Computed values

crystal  space group  method  remark  lowest plasmon resonance energy (max-conductivity or avg. polarization) [eV]
AgCd<sub>2</sub>TaF<sub>6</sub>  #162  r2SCAN, for the best-conducting or the mean polarisation  -  3.48
NiBeSi  F-43m  r2SCAN, for the best-conducting or the mean polarisation  above a zero of ε1 at 3.60 eV that is too damped to count  18.64
ScZr3S6  C2/m  r2SCAN, for the best-conducting or the mean polarisation  -  19.99
BiSb  #166  r2SCAN, for the best-conducting or the mean polarisation  above a zero of ε1 at 0.18 eV that is too damped to count  14.48